According to r²SCAN ΔSCF on HSE06 geometries, a Hf atom (bonded to 6 O at 1.94 to 2.54 Å and 1 H at 2.10 Å; bonded to the added H; 1.3 Å into the orthorhombic Hf0.5Zr0.5O2 from the interface) at an O vacancy with added H (charge -1; 0.3 Å into the amorphous SiO2 from the interface) in a stack of orthorhombic Hf0.5Zr0.5O2(100) on amorphous SiO2 (remark: atoms' shifts narrowly missed their lab check; one small model of the interface; the alloy is an ordered stand-in; atoms move off their sites; the frozen core made Hf's shifts 21% too large in test molecules) has a core-level Hf 4f binding-energy shift (relative to the same atom without the defect) of -0.65 eV.

According to r²SCAN, an O vacancy adjacent to a C substitutional on Si (VO–CSi) in α-quartz silica (net spin 0 μB at charge -2 and 1 μB at charge -3, in a metastable form at charge -2) (remark: it has rearranged away from the named sites; an unsure charge correction; such values missed their lab check) has a relaxation energy (charge -2, from the geometry of charge -3) of 2.24 eV.

According to r²SCAN, Ta-for-Al substitution at the Σ9 (221)[1-10] STGB of CsCl-type NiAl (substituting for Al 2.7 Å from the boundary plane, one solute atom per 0.74 nm²) (remark: not checked against measurements) has a segregation energy from a substitutional site in bulk NiAl (negative if bound) of -0.74 eV.

According to r²SCAN molecular dynamics, the recoil ejection of HfCl2 from the surface of originally bare monoclinic HfO₂(-111) on which O has been replaced by 2 Cl at 5.3 per nm² (kick along the outward normal to the group HfCl2 as a whole with ligands that it shared with its neighbours, which has 4 Hf-O and 2 Cl-Hf bonds to the surface and whose Hf lies 5.73 Å below the highest atom, 1.31 nm² cell at 0 K, one trajectory after a recoil of 19.99 eV, the departing fragment being the kicked atoms with any ligands that hung on them, less any that have broken away) (remark: may be off, as the trajectory didn't conserve energy well) has a rise of the departing fragment (at 363.38 fs) of 6.53 Å, a rise of the departing fragment (at 404.12 fs) of 7.01 Å, a rise of the departing fragment (at 448.19 fs) of 7.52 Å and a rise of the departing fragment (at 492.64 fs) of 8.02 Å.

At the r²SCAN level, an O atom (bonded to 3 In; 3.22 Å from the defect) at an O vacancy holding one H (charge -1; as H on metal; the missing O was bonded to 2 In, 1 Ga and 1 Zn; nearest metals Zn at 1.9 Å, In at 2.3 Å, In at 2.3 Å, Ga at 2.5 Å and In at 3.4 Å) in amorphous In-Ga-Zn oxide (In:Ga:Zn = 1:2:1) (remark: such values missed their lab check; a learned potential made the glass; it may ionize in a larger cell; metals trap two of the electrons, and in HSE06 such forms are almost never as stable as charge +1) shows a quadrupole coupling C_Q of ¹⁷O of 4.36 MHz and a field-gradient asymmetry η of 0.14.

According to r²SCAN+rVV10//rev-vdW-DF2, the elementary step *SiCl₂I₂ → *SiCl₂I + *I on the Ni/Si-terminated (010) facet of NiSi in the cell setting with b < a < c (remark: the same calculation in rev-vdW-DF2 missed its lab check) has an activation barrier from the adsorbed reactant of 0.31 eV and an energy of the transition state relative to the gas-phase reactant of -0.60 eV.

At the CCSD(T)//PBE0-D3(BJ) level, the gas-phase reaction TiCl3(O2CH) → TiCl3 + O2CH (remark: not checked against measurements; a large T1 diagnostic; the program warned about an electronic state) shows a bond dissociation enthalpy at 298 K of 401.3 kJ/mol.

At the harmonic transition-state theory on optB88-vdW//rev-vdW-DF2 level, the reaction TiCpCl3* → TiCl3* + (Cp)* on Al-terminated Al3Ti(110) precovered with 7.1 CH3 per nm² (1.4 nm² cell) (remark: the same calculation in rev-vdW-DF2 missed its lab check on clean surfaces' barriers; the layer has a lower arrangement that the search missed; the program warned about an electronic state; the layer rearranges into a lower form than its reference; the search may have missed a lower arrangement of the layer; the layer is metastable; only an estimate, as no saddle converged; may be too fast, as any rise to the separated fragments isn't counted) shows a log10 of the reaction probability per collision from the gas (300 °C, if the layer doesn't block it) of -31.2.

At the rev-vdW-DF2 level, the reaction AlH3(N(CH3)3)* → AlH2(N(CH3)3)* + H* on Al-terminated γ-TiAl(110) precovered with 3.7 N(CH3)2 per nm² (1.37 nm² cell) (remark: this method missed its lab check on clean surfaces' barriers; the layer rearranges into a higher form than its reference, and a lower one may exist; an adsorbed state may be short-lived) shows an activation barrier from the adsorbed reactant of 0.03 eV.

According to PBE0-D3(BJ)//ωB97X-D3(BJ), the gas-phase dissociative ionization e⁻ + W(CO)5(PMe3) → W(CO)4(PMe3)⁺ + CO + 2 e⁻ (remark: not checked against measurements) has a thermochemical threshold energy at 0 K of 9.40 eV.

At the r²SCAN-D4/SMD//B3LYP-D4 level, the aqueous ScCl₂(H₂O)-NHSc(OH)₂(H₂O) + HF reaction (Sc–N cleavage, ScN cluster model) (3 further explicit waters, etchant at 1 mol/L, a path on which the metal first binds the new group) (remark: this method missed its lab check; the metal has fewer neighbors than in many solids, so may react far more easily than its film; the metal may hold too few waters; ωB97M-V's barriers on metals are below measured ones; forms with a further bridge, which can be much lower, were left out) shows a Gibbs energy barrier at 25 °C (largest rise from the reactants or any minimum reached first) of 54.8 kJ/mol and a log10 of the Eyring rate per bond in s⁻¹ (25 °C, 1 mol/L of etchant) of 3.2.

According to RPBE ΔSCF on r²SCAN+rVV10 geometries, an Al atom (bonded to 3 Cl, and to Co of the surface) of intact adsorbed AlCl3 on pristine Co(0001) (coverage 1.19 per nm²) (remark: its lab check passed, but had no case like this; its calibration, in a metal, may not carry over; at best metastable, as a reacted form is lower) has a core-level Al 2p3/2 binding energy (from the Fermi level, calibrated to one measured line) of 73.80 eV.

According to PBEsol on HSE06 geometries, the Fe interstitial adjacent to substitutional Au (Feᵢ–Au_Si) in c-silicon (charge 0, spin 3/2, about Cs symmetry, nucleus: Si with 4 Si at 2.34 to 2.41 Å and 1 Fe at 2.40 Å, 2.4 Å from the atom with the most spin, mean of 2 alike) (remark: another electronic state than HSE06's; not a gapped ground state in this method; the isotropic part lacks core polarization) has an isotropic ²⁹Si hyperfine coupling a of 0.68 MHz and an axial ²⁹Si hyperfine coupling b (A∥ = a + 2b) of 2.03 MHz.

According to r²SCAN+rVV10, a wurtzite-phase Al₀.₆₇Sc₀.₃₃N(0001) layer between two tungsten (110) contacts held at the same potential (8 cation planes thick, ordered alloy with zigzag chains of the rarer cation, bcc W strained to fit the film, abrupt single-domain model, with 2/3 N added for each outermost cation at its top interface, polarized away from the top interface) (remark: not checked against measurements; an electrode reconstructed) has a shift of the top interface's electron barrier from the stoichiometric interface's of 0.92 eV.

At the transition-state theory with Eckart tunneling on ωB97M-V//ωB97X-D3(BJ) level, gas-phase abstraction from SiCl(CH₃)₃ by GeH₃ to form Si(CH₃)₃ and GeH₃Cl shows a log10 of the reaction probability per collision (100 °C, high-pressure limit) of -21.0, a log10 of the reaction probability per collision (200 °C, high-pressure limit) of -17.4, a log10 of the reaction probability per collision (300 °C, high-pressure limit) of -15.1 and a log10 of the reaction probability per collision (400 °C, high-pressure limit) of -13.5.

According to DD-PBE0 on HSE06 geometries, a Zr substitutional on Al adjacent to a Hf substitutional on Al (ZrAl–HfAl) in wurtzite aluminum nitride (charge +1, spin 1/2, about C1 symmetry, nucleus: Zr with 4 N at 2.04 to 2.10 Å, part of the defect and with the most spin) (remark: not checked against measurements) has a quadrupole coupling eQVzz/h of ⁹¹Zr of 38.0 MHz.

At the rev-vdW-DF2 level, SiCl₄ adsorbed on the Ru/Si-terminated (110) facet of RuSi with CsCl-type structure at an O precoverage of 12.3 per nm² (0.97 nm² cell) (remark: the surface itself rearranges; the layer rearranges into a lower form than its reference; an adsorbed state may be short-lived; the layer has a lower arrangement that the search missed; the search may have missed a lower arrangement of the layer; may include a further rebuilding of the surface) shows a net Bader charge on the adsorbate of 0.01 e, a work function change on adsorption of -0.05 eV and a highest harmonic wavenumber of the adsorbate of 592 cm-1.

According to PBE0-D3(BJ)/SMD//B3LYP-D4 with 12 explicit outer waters, the aqueous half-reaction [TiOCl₄(H₂O)]²⁻ + H⁺ + e⁻ ⇌ [TiCl₄(OH)(H₂O)]²⁻ (remark: the method's mean absolute error on like measurements is 0.19 V) has a standard reduction potential vs SHE of 0.13 V.

At the r²SCAN level, Si substituting for Mo at the (211) twin boundary in C11b MoSi2 (substituting on the most open Mo site, one antisite atom per 0.85 nm²) (remark: not checked against measurements) shows a segregation energy from a substitutional site in bulk MoSi2 (negative if bound) of -1.46 eV.

According to r²SCAN+rVV10, polar orthorhombic Hf₀.₇₅Zr₀.₂₅O₂ (space group 29) with cation-site Sr at 6.25% and compensating O vacancies on 3.12% of the O sublattice (stress-free, one quasi-random Hf23Zr7Sr2O62 cell, lowest unconstrained path found for polarization reversal in 32 formula units) (remark: not checked against measurements) has a switching barrier of 21.9 meV per formula unit.

According to r²SCAN-D4/SMD//B3LYP-D4, the aqueous cleavage of the Si-O bond of Si(OH)3-OSO2OH (a cluster model of SiO2 in sulfuric acid) by HO2⁻ (keeping its O-O bond) (3 further explicit waters, etchant at 1 mol/L, associative path) (remark: this method missed its lab check; the change with temperature is unreliable) has a log10 of the Eyring rate per bond in s⁻¹ (80 °C, 1 mol/L of etchant) of 6.2.

According to transition-state theory on rev-vdW-DF2//r²SCAN+rVV10, the reaction PH2C(CH3)3(g) → PHC(CH3)3* + H* (dissociative adsorption) at the two atoms of one dimer (bare As and bare As) on adsorbate-free InAs(001)-β2(2×4) (the dimer is a top one, 2.96 nm² cell) (remark: r2SCAN+rVV10 missed its lab check on barriers; the adsorbed state is at another site) has a log10 of the rate constant of crossing the barrier in s⁻¹ (from the adsorbed state, 400 °C) of 1.4, a log10 of the rate constant of crossing the barrier in s⁻¹ (from the adsorbed state, 550 °C) of 3.6 and a log10 of the rate constant of crossing the barrier in s⁻¹ (from the adsorbed state, 700 °C) of 5.1.

According to LC-ωPBE-D3(BJ)/SMD//B3LYP-D4, the oxidative attack of H₂O₂ together with HCl on the Si–Si bond of the silicon model cluster SiH₂F-SiH₃ in water (3 further explicit waters, etchant at 1 mol/L, its parts already together, one-step oxidation) (remark: this method missed its lab check) has a Gibbs energy of the reactant complex relative to the separated reactants (25 °C) of 17.2 kJ/mol, a Gibbs energy of the transition state relative to the separated reactants (3 Si-O bonds form, Si-Si breaks, O-O breaks and 2 H transfers, 25 °C) of 110.7 kJ/mol and a Gibbs energy of the product complex relative to the separated reactants (25 °C) of -510.9 kJ/mol.

At the ωB97M-V//ωB97X-D3(BJ) level, the protolytic ligand substitution of IrCl₃(g) with HN(CH₃)₂(g) that produces Ir(N(CH₃)₂)Cl₂(g) and releases HCl(g) (remark: this method missed its lab check on activation energies; strong spin-orbit coupling is left out) shows an activation enthalpy at 298 K (from separated reactants, triplet path) of -29.4 kJ/mol.